| formula | symmetry | functional | remark | enthalpy of mixing ΔH_mix from the I4/m end members K4InBr5 and K4InCl5 [meV/atom] |
|---|---|---|---|---|
| K4InBr4Cl | I4/m, #87 | SCAN+rVV10 | doubtful: it includes the strain energy of another functional's geometry | 4.573 |
| K4InBr2Cl3 | C2/m | PET-OMAD-S (machine-learned potential) | - | 5.512 |